Al₂O₃ (aluminum(III) oxide) in No. 167, corundum crystal structure, unconfined compression parallel to [0001], other σij = 0 / r2SCAN meta-GGA (remark: past the first instability in r2SCAN) / distance between the Al-O neighbours that the load stretches most (at 24% compressive strain): 1.851 Å / distance between the Al-O neighbours that the load stretches most (at 26% compressive strain): 1.857 Å / distance between the Al-O neighbours that the load stretches most (at 28% compressive strain): 1.864 Å / distance between the Al-O neighbours that the load stretches most (at 30% compressive strain): 1.871 Å